First-principles data

pair of neutral N and Ca atoms in vacuum, lowest-lying electronic state obtained / scalar-relativistic r²SCAN (remark: the basis may hold a barely bound electron too tightly) / energy of the next electron configuration found above the lowest (0.5 Å apart): 0.31 eV
pair of neutral La and Tl atoms in vacuum, lowest-lying electronic state obtained / scalar-relativistic r²SCAN / energy of the next electron configuration found above the lowest (2.2 Å apart): 0.01 eV / energy of the next electron configuration found above the lowest (2.4 Å apart): 0.07 eV / energy of the next electron configuration found above the lowest (2.6 Å apart): 0.16 eV / energy of the next electron configuration found above the lowest (2.8 Å apart): 0.15 eV
pair of neutral Al and Ba atoms in vacuum, lowest-lying electronic state obtained / scalar-relativistic r²SCAN / energy of the next electron configuration found above the lowest (0.8 Å apart): 0.36 eV / energy of the next electron configuration found above the lowest (0.9 Å apart): 0.48 eV / energy of the next electron configuration found above the lowest (1 Å apart): 0.28 eV / energy of the next electron configuration found above the lowest (1.1 Å apart): 0.30 eV / energy of the next electron configuration found above the lowest (1.2 Å apart): 0.43 eV / energy of the next electron configuration found above the lowest (1.3 Å apart): 0.25 eV
pair of neutral Y and Hg atoms in vacuum, lowest-lying electronic state obtained / scalar-relativistic r²SCAN / energy of the next electron configuration found above the lowest (1.6 Å apart): 0.46 eV / energy of the next electron configuration found above the lowest (1.8 Å apart): 0.56 eV / energy of the next electron configuration found above the lowest (2 Å apart): 0.47 eV / energy of the next electron configuration found above the lowest (2.2 Å apart): 0.37 eV / energy of the next electron configuration found above the lowest (2.4 Å apart): 0.08 eV / energy of the next electron configuration found above the lowest (2.6 Å apart): 0.05 eV
pair of neutral Ba and La atoms in vacuum, lowest-lying electronic state obtained / scalar-relativistic r²SCAN / energy of the next electron configuration found above the lowest (2.2 Å apart): 0.28 eV / energy of the next electron configuration found above the lowest (2.4 Å apart): 0.19 eV / energy of the next electron configuration found above the lowest (2.6 Å apart): 0.04 eV / energy of the next electron configuration found above the lowest (2.8 Å apart): 0.03 eV
an isolated pair of neutral Mn and I atoms, lowest electronic state found / scalar-relativistic r²SCAN / energy of the next electron configuration found above the lowest (0.4 Å apart): 0.23 eV / energy of the next electron configuration found above the lowest (0.5 Å apart): 0.18 eV / energy of the next electron configuration found above the lowest (0.6 Å apart): 0.23 eV / energy of the next electron configuration found above the lowest (0.7 Å apart): 0.56 eV / energy of the next electron configuration found above the lowest (1 Å apart): 0.19 eV / energy of the next electron configuration found above the lowest (1.1 Å apart): 0.72 eV
pair of neutral Ni and Te atoms in vacuum, lowest-lying electronic state obtained / scalar-relativistic r²SCAN / energy of the next electron configuration found above the lowest (0.3 Å apart): 0.58 eV / energy of the next electron configuration found above the lowest (0.35 Å apart): 0.91 eV / energy of the next electron configuration found above the lowest (0.4 Å apart): 0.34 eV / energy of the next electron configuration found above the lowest (1.1 Å apart): 0.74 eV / energy of the next electron configuration found above the lowest (1.2 Å apart): 0.12 eV / energy of the next electron configuration found above the lowest (1.3 Å apart): 0.25 eV
an isolated pair of neutral Rb and La atoms, lowest electronic state found / scalar-relativistic r²SCAN / energy of the next electron configuration found above the lowest (1.8 Å apart): 0.05 eV / energy of the next electron configuration found above the lowest (2 Å apart): 0.04 eV / energy of the next electron configuration found above the lowest (2.2 Å apart): 0.12 eV / energy of the next electron configuration found above the lowest (2.4 Å apart): 0.07 eV / energy of the next electron configuration found above the lowest (2.6 Å apart): 0.05 eV / energy of the next electron configuration found above the lowest (2.8 Å apart): 0.07 eV
pair of neutral Al and As atoms in vacuum, lowest-lying electronic state obtained / scalar-relativistic r²SCAN / energy of the next electron configuration found above the lowest (0.3 Å apart): 0.09 eV / energy of the next electron configuration found above the lowest (0.35 Å apart): 0.25 eV / energy of the next electron configuration found above the lowest (0.4 Å apart): 0.59 eV / energy of the next electron configuration found above the lowest (1.8 Å apart): 0.32 eV / energy of the next electron configuration found above the lowest (2 Å apart): 0.36 eV / energy of the next electron configuration found above the lowest (2.2 Å apart): 0.58 eV
pair of neutral O and Mg atoms in vacuum, lowest-lying electronic state obtained / scalar-relativistic r²SCAN / energy of the next electron configuration found above the lowest (1.3 Å apart): 0.82 eV / energy of the next electron configuration found above the lowest (1.4 Å apart): 0.91 eV / energy of the next electron configuration found above the lowest (1.5 Å apart): 0.94 eV
pair of neutral Rh and Sb atoms in vacuum, lowest-lying electronic state obtained / scalar-relativistic r²SCAN / energy of the next electron configuration found above the lowest (1.6 Å apart): 0.38 eV / energy of the next electron configuration found above the lowest (1.8 Å apart): 0.48 eV / energy of the next electron configuration found above the lowest (2 Å apart): 0.30 eV / energy of the next electron configuration found above the lowest (2.2 Å apart): 0.02 eV
an isolated pair of neutral Nb and Tl atoms, lowest electronic state found / scalar-relativistic r²SCAN / energy of the next electron configuration found above the lowest (2.4 Å apart): 0.71 eV / energy of the next electron configuration found above the lowest (2.6 Å apart): 0.79 eV